Calculated properties

Formula  Space group  Case  Theory  Remark  Result
orthorhombic ScYSrO4  Pnma, orthorhombic  Na_i  r²SCAN, against HSE06's band edges  -  defect's donor level, below the conduction-band bottom 0.51 eV; defect's deepest level, from the nearer band edge 0.51 eV
alpha-Pb3V2O8  C2  Tl on Pb's site  r²SCAN, against HSE06's band edges  -  defect's donor level, below the conduction-band bottom 2.66 eV; dopant acceptor level above the valence-band top 1.42 eV; defect's deepest level, from the nearer band edge 1.42 eV
cubic VAg3Te4  P-43m, cubic  H_i  r²SCAN, against HSE06's band edges  -  defect's donor level, below the conduction-band bottom 1.26 eV; defect's acceptor level, above the valence-band top 1.01 eV; defect's deepest level, from the nearer band edge 0.26 eV; formation energy of interstitial H⁺ at the valence-band top 1.46 eV
tetragonal Ga3Be2Cu3Te8  P-4, tetragonal  H_i  r²SCAN+rVV10, against HSE06's band edges  -  defect's donor level, below the conduction-band bottom 1.08 eV; defect's acceptor level, above the valence-band top 0.51 eV; defect's deepest level, from the nearer band edge 0.51 eV; formation energy of interstitial H⁺ at the valence-band top 1.48 eV
orthorhombic beryllium telluride (BeTe)  Pnma, orthorhombic  H_i  r²SCAN, against HSE06's band edges  -  defect's donor level, below the conduction-band bottom 2.01 eV; defect's acceptor level, above the valence-band top 0.78 eV; defect's deepest level, from the nearer band edge 0.78 eV; formation energy of interstitial H⁺ at the valence-band top 0.83 eV
4H-GaAs  P63mc  interstitial H  r²SCAN, against HSE06's band edges  -  defect's donor level, below the conduction-band bottom 0.61 eV; defect's deepest level, from the nearer band edge 0.61 eV; defect's acceptor level, above the valence-band top 0.74 eV; formation energy of interstitial H⁺ at the valence-band top 1.49 eV
orthorhombic NaBC  Cmce, orthorhombic  H_i  r²SCAN, against HSE06's band edges  -  defect's donor level, below the conduction-band bottom 0.35 eV; defect's deepest level, from the nearer band edge 0.35 eV; defect's acceptor level, above the valence-band top 0.80 eV; formation energy of interstitial H⁺ at the valence-band top 0.84 eV
MgBe2Te2Se  P3m1  interstitial H  r²SCAN+rVV10, against HSE06's band edges  -  defect's donor level, below the conduction-band bottom 2.54 eV; defect's acceptor level, above the valence-band top 0.55 eV; defect's deepest level, from the nearer band edge 0.55 eV; formation energy of interstitial H⁺ at the valence-band top 1.43 eV
rhombohedral AlBeAsTe  R3m, rhombohedral  H_i  r²SCAN, against HSE06's band edges  -  defect's donor level, below the conduction-band bottom 1.28 eV; defect's acceptor level, above the valence-band top 1.06 eV; defect's deepest level, from the nearer band edge 1.06 eV; formation energy of interstitial H⁺ at the valence-band top 0.97 eV
tetragonal Zr3GeO8  I-42m, tetragonal  Cu_i  r²SCAN, against HSE06's band edges  -  defect's donor level, below the conduction-band bottom 0.95 eV; defect's acceptor level, above the valence-band top 4.77 eV; defect's deepest level, from the nearer band edge 2.49 eV
triclinic palladium disulfide (PdS2)  P-1, triclinic  H_i  r²SCAN+rVV10, against HSE06's band edges  -  defect's donor level, below the conduction-band bottom 0.67 eV; defect's acceptor level, above the valence-band top 0.99 eV; defect's deepest level, from the nearer band edge 0.67 eV; formation energy of interstitial H⁺ at the valence-band top 0.57 eV
rhombohedral As2Te2S  R-3m, rhombohedral  Ge_As  r²SCAN+rVV10, against HSE06's band edges  -  defect's donor level, below the conduction-band bottom 0.82 eV; dopant acceptor level above the valence-band top 0.19 eV; defect's deepest level, from the nearer band edge 0.19 eV
orthorhombic PdAgNaCl4  Pcca, orthorhombic  S_Cl  r²SCAN+rVV10, against HSE06's band edges  -  defect's donor level, below the conduction-band bottom 1.77 eV; dopant acceptor level above the valence-band top 1.38 eV; defect's deepest level, from the nearer band edge 1.19 eV
monoclinic zinc uranate (ZnUO4)  P2_1/c, monoclinic  Li_Zn  r²SCAN, against HSE06's band edges  -  defect's donor level, below the conduction-band bottom 3.02 eV; defect's acceptor level, above the valence-band top 0.57 eV; defect's deepest level, from the nearer band edge 0.57 eV
Hg2ZnS3  Cmc21  interstitial H  a hydrogen-like model (on r²SCAN's band mass)  a hydrogen-like estimate  defect's donor level, below the conduction-band bottom 0.01 eV; defect's deepest level, from the nearer band edge 0.01 eV
orthorhombic ZnCd3Te4  Pmn2_1, orthorhombic  H_i  r²SCAN+rVV10, against HSE06's band edges  -  defect's donor level, below the conduction-band bottom 0.80 eV; defect's acceptor level, above the valence-band top 0.94 eV; defect's deepest level, from the nearer band edge 0.80 eV; formation energy of interstitial H⁺ at the valence-band top 1.18 eV
Cu4TiTe4  I-42m  interstitial H  r²SCAN, against HSE06's band edges  -  defect's donor level, below the conduction-band bottom 0.92 eV; defect's acceptor level, above the valence-band top 0.96 eV; defect's deepest level, from the nearer band edge 0.65 eV; formation energy of interstitial H⁺ at the valence-band top, from H2 gas 1.18 eV
monoclinic SnZnCu2O4  P2/c, monoclinic  H_i  r²SCAN, against HSE06's band edges  -  defect's donor level, below the conduction-band bottom 0.61 eV; defect's deepest level, from the nearer band edge 0.61 eV; formation energy of interstitial H⁺ at the valence-band top 0.29 eV
orthorhombic ZnHgSbI  Pmma, orthorhombic  H_i  r²SCAN+rVV10, against HSE06's band edges  -  defect's donor level, below the conduction-band bottom 1.35 eV; defect's acceptor level, above the valence-band top 0.55 eV; defect's deepest level, from the nearer band edge 0.55 eV; formation energy of interstitial H⁺ at the valence-band top 0.83 eV
MgZn2WO6  R3  interstitial Ni  r²SCAN, against HSE06's band edges  -  defect's donor level, below the conduction-band bottom 0.80 eV; defect's deepest level, from the nearer band edge 1.15 eV
cubic boron arsenide  -  H_i  r²SCAN+rVV10, against HSE06's band edges  -  defect's donor level, below the conduction-band bottom 1.20 eV; defect's acceptor level, above the valence-band top 1.04 eV; defect's deepest level, from the nearer band edge 0.79 eV; formation energy of interstitial H⁺ at the valence-band top 2.44 eV
tetragonal GaBe2PN4  I-4, tetragonal  Na_i  r²SCAN, against HSE06's band edges  -  defect's donor level, below the conduction-band bottom 1.93 eV; defect's deepest level, from the nearer band edge 1.93 eV
tetragonal ZnSr2Ge2OSe6  P-42_1m, tetragonal  As_Se  r²SCAN+rVV10, against HSE06's band edges  -  defect's donor level, below the conduction-band bottom 1.04 eV; defect's acceptor level, above the valence-band top 1.67 eV; defect's deepest level, from the nearer band edge 1.04 eV; peak energy of the acceptor's emission 1.25 eV; defect's classical barrier to capture 0.93 eV
orthorhombic SrB5C2N2H3  Cmc2_1, orthorhombic  Be_B  r²SCAN, against HSE06's band edges  -  defect's donor level, below the conduction-band bottom 1.41 eV; defect's acceptor level, above the valence-band top 1.05 eV; defect's deepest level, from the nearer band edge 1.05 eV